Calculated properties

- AgCo<sub>5</sub>S<sub>8</sub> (#216), at 300 K: r2SCAN median free path (heat carriers) 170 nm, median speed (heat carriers) 2.9 km/s, median lifetime (heat carriers) 52 ps
- LiY(CN<sub>2</sub>)<sub>2</sub> (#60), electron carriers: r²SCAN + spin-orbit coupling Seebeck coefficient at 600 K (doping 1e+18 per cm³) -754 μV/K, Seebeck coefficient at 600 K (doping 1e+19 per cm³) -556 μV/K, Seebeck coefficient at 600 K (doping 1e+20 per cm³) -360 μV/K, Seebeck coefficient at 600 K (doping 1e+21 per cm³) -177 μV/K
- Ir3Ge7 (Im-3m): r2SCAN mean linear thermal expansion (1000 K) 10.4 ppm/K, mean linear thermal expansion (1300 K) 10.6 ppm/K
- YNi<sub>4</sub>Si (#65): r2SCAN mean on site force constant (Y) 116 N/m, mean on site force constant (Ni) 147 N/m, mean on site force constant (Si) 164 N/m
- HfSnSi<sub>2</sub>O<sub>7</sub> (#5), electron carriers: r²SCAN + spin-orbit coupling Seebeck coefficient at 600 K (doping 1e+18 per cm³) -632 μV/K, Seebeck coefficient at 600 K (doping 1e+19 per cm³) -435 μV/K, Seebeck coefficient at 600 K (doping 1e+20 per cm³) -242 μV/K, Seebeck coefficient at 600 K (doping 1e+21 per cm³) -87 μV/K
- LaMgB<sub>3</sub>O<sub>7</sub> (#67), free holes: r²SCAN + spin-orbit coupling Seebeck coefficient at 300 K (doping 1e+18 per cm³) 749 μV/K, Seebeck coefficient at 300 K (doping 1e+19 per cm³) 551 μV/K, Seebeck coefficient at 300 K (doping 1e+20 per cm³) 354 μV/K, Seebeck coefficient at 300 K (doping 1e+21 per cm³) 170 μV/K
- Ag<sub>3</sub>SBr (#63): r2SCAN (remark: has imaginary modes; without LO-TO splitting) highest zone-center phonon frequency 296 cm-1
- Mg<sub>6</sub>GaO<sub>8</sub> (#225): r2SCAN mean phonon frequency 374 cm-1, Debye temperature of the mean phonon frequency 717 K, widest phonon gap 0 cm-1, zero point energy 69.5 meV/atom, isochoric specific heat at 298 K 0.828 J/(g K)